Calculations on vanadium diboride (VB2) in R-3m with PBEsol yield an elastic stiffness constant C13 of 99.44 GPa, an elastic stiffness constant C33 of 740.3 GPa, an elastic stiffness constant C44 of 238.9 GPa, a Hill-averaged Poisson ratio of 0.224, a polycrystalline P-wave velocity of 10.19 km/s and a transverse wave speed cT in a polycrystalline solid of 6.077 km/s.
With HSE06, we obtain for Zr2CO in P4/mmm an elastic stiffness constant C13 of 89.38 GPa, an elastic stiffness constant C33 of 559.2 GPa, an elastic stiffness constant C44 of 118.1 GPa, a Hill-averaged Poisson ratio of 0.242, a polycrystalline P-wave velocity of 7.858 km/s and a transverse wave speed cT in a polycrystalline solid of 4.584 km/s.
Calculations on sodium niobium oxide (NaNbO2) in R3m with PBEsol yield an elastic stiffness constant C13 of 45.42 GPa, an elastic stiffness constant C33 of 277.7 GPa, an elastic stiffness constant C44 of 59.01 GPa, a Hill-averaged Poisson ratio of 0.242, a polycrystalline P-wave velocity of 7.125 km/s and a transverse wave speed cT in a polycrystalline solid of 4.159 km/s.
With PBEsol, we obtain for HfTeCl2 in R3m an elastic stiffness constant C13 of 42.78 GPa, an elastic stiffness constant C33 of 102.4 GPa, an elastic stiffness constant C44 of 34.15 GPa, a Hill-averaged Poisson ratio of 0.351, a polycrystalline P-wave velocity of 3.953 km/s and a transverse wave speed cT in a polycrystalline solid of 1.896 km/s.
Calculations on magnesium cadmium zinc oxide (Mg2CdZnO4) in R3m with PBEsol yield an elastic stiffness constant C13 of 97.92 GPa, an elastic stiffness constant C33 of 301.0 GPa, an elastic stiffness constant C44 of 68.33 GPa, a Hill-averaged Poisson ratio of 0.291, a polycrystalline P-wave velocity of 6.702 km/s and a transverse wave speed cT in a polycrystalline solid of 3.640 km/s.
Calculations on Nb2AuC in R-3m with PBEsol yield an elastic stiffness constant C13 of 152.4 GPa, an elastic stiffness constant C33 of 350.4 GPa, an elastic stiffness constant C44 of 81.52 GPa, a Hill-averaged Poisson ratio of 0.310, a polycrystalline P-wave velocity of 5.459 km/s and a transverse wave speed cT in a polycrystalline solid of 2.863 km/s.
Calculations on the V-Pd-Ag compound VPd2Ag in P4/mmm with PBEsol yield an elastic stiffness constant C13 of 143.8 GPa, an elastic stiffness constant C33 of 236.5 GPa, an elastic stiffness constant C44 of 79.72 GPa, a Drude plasma energy ħω_p averaged over directions of 5.663 eV, a basal-plane Drude plasma energy ħω_p of 5.993 eV and a c-axis unscreened plasma energy of 4.937 eV.
With PBEsol, we obtain for PbSiCSn in R3m an elastic stiffness constant C13 of 21.03 GPa, an elastic stiffness constant C33 of 111.4 GPa, an elastic stiffness constant C44 of 4.50 GPa and a Hill-averaged Poisson ratio of 0.370.
Calculations on indium gallium aluminum arsenide (In4GaAl3As8) in P-4m2 with PBEsol yield an elastic stiffness constant C13 of 48.75 GPa, an elastic stiffness constant C33 of 90.56 GPa, an elastic stiffness constant C44 of 42.22 GPa, a Hill-averaged Poisson ratio of 0.281, an empirically predicted hardness HV of 4.908 GPa and a polycrystalline P-wave velocity of 4.637 km/s.
With PBEsol, we obtain for HgMgS2 in P3m1 an elastic stiffness constant C13 of 42.45 GPa, an elastic stiffness constant C33 of 88.84 GPa, an elastic stiffness constant C44 of 13.73 GPa, a Hill-averaged Poisson ratio of 0.374, a polycrystalline P-wave velocity of 4.004 km/s and a transverse wave speed cT in a polycrystalline solid of 1.797 km/s.
With PBEsol, we obtain for TiHfNS in R3m an elastic stiffness constant C13 of 136.9 GPa, an elastic stiffness constant C33 of 362.2 GPa, an elastic stiffness constant C44 of 141.8 GPa, a Drude plasma energy ħω_p averaged over directions of 5.115 eV, a basal-plane Drude plasma energy ħω_p of 4.975 eV and a c-axis unscreened plasma energy of 5.383 eV.
With PBEsol, we obtain for Ga2MgGeN4 in I-42m an elastic stiffness constant C13 of 142.9 GPa, an elastic stiffness constant C33 of 229.1 GPa, an elastic stiffness constant C44 of 143.1 GPa, a Hill-averaged Poisson ratio of 0.271, a polycrystalline P-wave velocity of 7.543 km/s and a transverse wave speed cT in a polycrystalline solid of 4.226 km/s.
Calculations on Ca4BiTe2Br in I4/mmm with PBEsol yield an elastic stiffness constant C13 of 13.21 GPa, an elastic stiffness constant C33 of 67.76 GPa, an elastic stiffness constant C44 of 16.09 GPa, a Hill-averaged Poisson ratio of 0.242, a polycrystalline P-wave velocity of 3.721 km/s and a transverse wave speed cT in a polycrystalline solid of 2.169 km/s.
With PBEsol, we obtain for lead gallium aluminum oxide (PbGaAlO4) in P4/nbm an elastic stiffness constant C13 of 28.55 GPa, an elastic stiffness constant C33 of 271.4 GPa, an elastic stiffness constant C44 of 17.87 GPa, a Hill-averaged Poisson ratio of 0.330, a polycrystalline P-wave velocity of 4.333 km/s and a transverse wave speed cT in a polycrystalline solid of 2.185 km/s.
Calculations on K2RbOCl in P4/mbm with PBEsol yield an elastic stiffness constant C13 of 11.26 GPa, an elastic stiffness constant C33 of 49.98 GPa, an elastic stiffness constant C44 of 10.63 GPa, a Hill-averaged Poisson ratio of 0.259, a polycrystalline P-wave velocity of 3.730 km/s and a transverse wave speed cT in a polycrystalline solid of 2.129 km/s.
Calculations on Fe5Pb in P-3m1 with HSE06 yield an elastic stiffness constant C13 of 51.40 GPa, an elastic stiffness constant C33 of 155.5 GPa, an elastic stiffness constant C44 of 44.66 GPa, a largest atomic spin magnetic moment of 3.119 μ_B, a Hill-averaged Poisson ratio of 0.300 and a polycrystalline P-wave velocity of 4.213 km/s.